Calculated properties

## α-cristobalite SiO2(101) with 4.9 single silanols per nm², loss peak (mostly the bend of OH bonded to Hf and Si) in the infrared difference spectrum (after less before, reacting groups only, field normal to the surface, 20 cm-1 line width) of the step O-HfBr3* + H2O → O-HfBr2(OH)* + HBr (earlier: HfBr4 binds at O-H and loses Br as HBr), 1.6 nm² cell
r2SCAN+rVV10 results
remark: such values missed their lab check in r2SCAN+rVV10; the product may have lower forms
harmonic vibrational frequency: 1151 1/cm

## the reaction SiH3CH3* → SiH2CH3* + H* on Si-terminated NbSi2(10-12) precovered with 16.3 F per nm², 1.53 nm² cell
optB88-vdW//rev-vdW-DF2 results
remark: the same calculation in rev-vdW-DF2 missed its lab check on clean surfaces' barriers; the layer has a lower arrangement that the search missed; the surface itself rearranges; the layer rearranges into a higher form than its reference, and a lower one may exist; may include a further rebuilding of the surface
E$_{TS}$ relative to the gas-phase reactant: 1.24 eV

## amorphous In-Ga-Zn oxide (In:Ga:Zn = 2:3:1), O atom (bonded to 1 In, 2 Ga and 1 Zn; 2.98 Å from the defect) at interstitial H (charge -1; as H on metal; nearest metals Ga at 1.6 Å, In at 2.0 Å, Zn at 3.0 Å, Ga at 3.1 Å and In at 3.5 Å)
DFT-r2SCAN results
remark: such values missed their lab check; a learned potential made the glass; usually not the lowest form at this charge; includes a lasting rearrangement of the glass
NQCC C_Q for ¹⁷O: -3.64 MHz
EFG tensor asymmetry: 0.49

## gas-phase ligand exchange ScCl3 + Si(CH3)3(N(CH3)2) → Sc(N(CH3)2)Cl2 + SiCl(CH3)3
transition-state theory with Eckart tunneling on ωB97M-V//ωB97X-D3(BJ) results
remark: not checked against measurements; overstated, as the saddle lies below the reactants; the pair may be trapped as a complex
log10 of the fraction of collisions leading to reaction at 100 °C (high-pressure limit): -8.2
log10 of the fraction of collisions leading to reaction at 200 °C (high-pressure limit): -7.9
log10 of the fraction of collisions leading to reaction at 300 °C (high-pressure limit): -7.7
log10 of the fraction of collisions leading to reaction at 400 °C (high-pressure limit): -7.6

## P-4m2 GaAlAs$_2$ doped with 1.4×10²¹ cm⁻³ Mg (12.5% of the Ga sites), non-SOC calculation, ordered alloy host at its undoped r2SCAN lattice constants, periodic neutral impurity array
TASK on r2SCAN geometries results
remark: the same calculation in HSE06 missed its lab check
optical mass m$_{opt}$ of the pristine host in the rigid-band approximation (RBA) at equivalent hole doping: 0.503 mₑ
unscreened Drude plasma frequency of the pure host with equivalent rigid-band hole doping: 1.94 eV

## anatase TiO$_2$ with 4 Ti replaced by Sb and 1 Ti vacancy per 12 f.u., lowest-energy config. found, stress σ = 0, s.g. P1, ideal anatase axes a ≤ b
DFT (LDA) results
remark: the same calculation in r2SCAN+rVV10 missed its lab check
soft-mode frequency along the a axis: 270 1/cm
frequency of the soft mode polarized along b: 287 1/cm
frequency of the c-polarised soft phonon: 444 1/cm
Δε$_{soft}$/ε$_{ion}$ along a: 0.14
soft-mode fraction of the ionic dielectric constant along b: 0.14
Δε$_{soft}$/ε$_{ion}$ along c: 0.18

## F on O's site in amorphous In-Ga oxide (In:Ga = 2:1), at an O site originally bonded to Ga at 1.87 Å, Ga at 1.89 Å, In at 2.41 Å, In at 2.47 Å, Fermi level at the conduction band minimum, against ½F2 and ½O2
HISS results
remark: a learned potential made the glass; not checked against measurements; one site in one model; includes a lasting rearrangement of the glass
E$_{form}$, charge state +1: 0.01 eV

## amorphous Ga-Zn oxide (Ga:Zn = 1:2), Zn atom (neighbours O at 1.94, 2.02 and 2.04 Å; nearest metal Zn at 2.61 Å; 2.03 Å from the defect) with the most spin in its sphere at an O vacancy holding one H (charge 0; as H on metal; the missing O was bonded to 1 Ga and 3 Zn; nearest metals Ga at 2.0 Å, Zn at 2.0 Å, Zn at 2.3 Å, Zn at 2.4 Å and Ga at 3.6 Å)
DFT-r2SCAN results
remark: not checked against measurements; a learned potential made the glass; the isotropic part lacks core polarization; this form is never the stable one in HSE06
contact hyperfine coupling to the Zn-67 nucleus: 379 MHz
principal ⁶⁷Zn hyperfine coupling constant of smallest magnitude: 367 MHz
intermediate-magnitude ⁶⁷Zn A-tensor principal component: 367 MHz
largest-magnitude principal value of the ⁶⁷Zn hyperfine tensor: 405 MHz

## As lattice diffusion in face-centred cubic Rh
DFT-PBEsol results
remark: the same calculation in r2SCAN missed its lab check
migration energy of the substitutional arsenic–rhodium vacancy complex: 1.47 eV

## gaseous SiH3(OMe), name: methoxysilane
binary-encounter-Bethe (BEB) theory on G0W0 levels//ωB97X-D3(BJ) results
remark: this method missed its lab check
maximum total electron-impact ionization cross section: 8.86 Å²

## Pca2₁ ZrO$_2$ with 3.12% V on cation sites and 1.56% N on anion sites, no applied stress, one SQS realization with cell contents Zr$_{31}$VO$_{63}$N
r2SCAN+rVV10 results
average volume per cation: 33.86 Å³
average polar anion displacement relative to the fluorite structure: 0.275 Å

## interstitial O atom in the vicinity of the a-HfO$_2$/a-Al$_2$O$_3$ interface, defect bonded to 1 Al and 2 Hf at q = +2 and to 2 Al and 1 Hf at q = -2, located in amorphous Al$_2$O$_3$ 1.9 Å from interface 1
HISS results
remark: one site in one model; shallow levels aren't counted; the defect moves or rebonds away from this site; its depth differs with its charge
stable charge state at the a-HfO$_2$ VBM: 2 e
thermodynamically stable charge state for E$_F$ at the a-HfO$_2$ CBM: -2 e